tetragonal Cu$_4$Pt$_5$Ir [P4/mmm]
functional: DFT-HSE06
calculated bandgap: 0.00 eV

rhombohedral NbHfCSi [R3m]
functional: MACE-MPA-0 (machine-learned potential)
Hill shear modulus: 65.84 GPa
E$_{VRH}$: 173.7 GPa
stiffness matrix element C11: 269.5 GPa
stiffness matrix element C12: 110.0 GPa
stiffness matrix element C13: 119.2 GPa
stiffness matrix element C33: 209.9 GPa

hexagonal ordered InSb$_{0.5}$As$_{0.5}$ [P-6m2], pressurized to 2 GPa
functional: DFT-r2SCAN
DOS within ~0.4 eV of E$_F$: 0.400 states/eV per atom

SrAg2SiO3Se [P1]
functional: MACE-MPA-0+D3(BJ) (machine-learned potential)
remark: without LO-TO splitting
highest phonon wavenumber at q = 0 (without LO–TO splitting): 948 cm^-1